crystal	symmetry	case	method	Co–S nearest-neighbour bond length for charge 0 [Å]	off-center displacement of Co (charge state 0) [Å]
cubic Zn$_4$SeS$_3$	P$\bar{4}$3m	cobalt-on-zinc substitution ($\mathrm{Co_{Zn}}$), an ordered alloy	DD-RSH-CAM	2.37	0.01